Calculated properties

formula  symmetry  system  experiment  method  remark  result
Sr2TiMnO6  P4/mmm, tetragonal  -  -  TPSS  not the ground state  largest spin moment on one atom 2.400 μB
rock salt yttrium antimonide  Fm-3m, cubic  -  bulk modulus = 66 GPa (NaCl type)  r²SCAN  -  bulk modulus 64 GPa
La2VMoN4  P-6m2, hexagonal  ε_biax = +3% in the (0001) plane, all other strains zero  -  PBEsol  -  density of states within about 0.2 eV of the Fermi level 0.421 states/eV per atom; energy relative to the unstrained cell 26.94 meV/atom; mean in-plane stress, positive in tension 11.21 GPa
LaPdFeGe2  F222, orthorhombic  ε_biax = -1.6% in the (001) plane  -  PBEsol  -  net magnetic moment 0.0 μB per atom